DFT results

## decomposition of adsorbed CHCHCC to adsorbed C2H2 and adsorbed C2 on the Mo(111) surface
harmonic transition-state theory on RPBE//rev-vdW-DF2 results
log10 kf(200 °C) in s⁻¹: 7.3
log10 kf(300 °C) in s⁻¹: 8.3
log10 kf(400 °C) in s⁻¹: 9.0
log10 of the reverse reaction rate per site in s⁻¹ at unit coverages and 300 °C: 3.3

## W at the Mo(110)/TiN(001) coincidence interface, solute replacing the most compressed Mo atom, one per 0.84 nm², 12:10 surface-cell coincidence, 26.2° rotation, strain on TiN -1.9% and -4.1%
r²SCAN results
remark: not checked against measurements; an idealized interface, with no sites tried inside the TiN
segregation energy ΔE_seg from a bulk Mo substitutional site (negative if bound): 0.06 eV

## LiGe (space group I41/amd), relaxed using the r2SCAN functional
r²SCAN+SOC + Boltzmann transport with a constant relaxation time results
remark: the same calculation in r2SCAN missed its lab check on Hall coefficients for a constant mean free path
ordinary Hall effect (OHE) coefficient in a weak a-axis magnetic field at 295 K (negative for electrons): 7.34 ×10⁻¹⁰ m³/C
ordinary weak-field Hall coefficient at 295 K with the field along the c axis (negative for electron-like carriers): 2.25 ×10⁻¹⁰ m³/C
ordinary ⟨RH⟩ (295 K, B → 0, orientation average): 5.64 ×10⁻¹⁰ m³/C

## pristine a-InGaZnO4 after adsorption of 15.5 H/nm², 1.16 nm² surface cell
r²SCAN+rVV10 results
remark: a rebuilt layer, which a real surface needn't reach; electrons probably enter the slab's conduction band, so it's sensitive to the cell and method; from a provisional projection; one patch of a glass that a learned potential made
mean ICOHP of the intact back bonds to Ga, In, Zn before the modification (surface O bonded to 1 H of the added atoms): -4.71 eV
mean ICOHP of the intact back bonds to Ga, In, Zn after the modification (surface O bonded to 1 H of the added atoms): -3.75 eV

## baddeleyite-type hafnium oxide, fluorine–nitrogen defect pair (F_O–N_i), charge +1, spin 1/2, on the O site with 3 Hf at a mean 2.08 Å, about C1 symmetry, nucleus: O with 4 Hf at 2.13 to 2.27 Å, 2.77 Å from the atom with the most spin
HSE06 results
remark: this charge is never the stable one
¹⁷O HFC principal value Aii (lowest in magnitude): -9.68 MHz
principal component of A(¹⁷O) with the second-largest magnitude: -9.72 MHz
¹⁷O HFC principal value Aii (greatest in magnitude): -23.3 MHz
A_iso^core(¹⁷O): 3.44 MHz

## bare β-Si3N4(0001), etch step *NH + HCl(g) → Cl (on 1 Si) + *NH-H (HCl splitting its H-Cl bond; once the site has reacted with 1 HCl), 1.50 nm² cell
r²SCAN+rVV10 results
remark: the surface is metastable, as it has a lower form
ZPE correction to the reactant adsorption energy: 0.06 eV
zero-point vibrational energy (ZPVE) contribution to the reaction energy from isolated reactants to product: 0.20 eV

## germanium (space group Fd-3m), coherent (111) twin boundary, p = 2×10²⁰ cm⁻³
r²SCAN results
expansion normal to the fault plane: 0.026 angstrom

## H_i in a-In-Ga-Zn-O (In:Ga:Zn = 2:1:1), sample-averaged
HSE06 results
remark: a learned potential made the glass; not checked against measurements; the RPA puts such levels lower in energy; some of its traps are shallow in r2SCAN, and may ionise in a larger cell
trap depth below EC of the (+1/-1) level, with the energetically preferred site taken for each charge: -0.68 eV

## HfSiO4 (space group I41/amd), vacancy of O next to interstitial H, charge +1, Cs symmetry
HSE06 at r²SCAN's lattice results
remark: the H fills the vacancy
length of the defect's H-Si bond: 1.522 angstrom

## the gas-phase ion-pair formation e⁻ + V(O)Me → VO⁺ + CH3⁻ + e⁻
ωB97M-V//ωB97X-D3(BJ) results
remark: not checked against measurements
thermodynamic threshold energy at 0 K: 9.56 eV

## the gas-phase silylation Co(CH2CHCH2)(CO)3 + SiH4 → Co(SiH3)(CO)3 + CH3CHCH2
ωB97X-D3(BJ) results
ΔrS(298 K, 1 bar): 57.9 J/(mol K)
ΔZPE of reaction: 4.2 kJ/mol

## gas-phase reaction SeEt2 → SeHEt + C2H4
ωB97M-V//PBE0-D3(BJ) results
remark: not checked against measurements
one-step activation enthalpy at 298 K: 265.7 kJ/mol
single-step barrier height in Gibbs free energy at 298 K and 1 bar: 262 kJ/mol
single-step barrier height in Gibbs free energy at 500 K and 1 bar: 260 kJ/mol
single-step barrier height in Gibbs free energy at 700 K and 1 bar: 258 kJ/mol